| crystal | symmetry | theory | DOS near E<sub>F</sub> (about ±0.2 eV) [states/eV per atom] |
|---|---|---|---|
| Y2RuAgC | P4/mmm | LDA | 0.471 |